Computed values

- AlCd2 (I4/mmm): r2SCAN near-Fermi-level density of states (DOS, window half-width ≈ 0.2 eV) 0.273 states/eV per atom, average vF 13.42 10⁵ m/s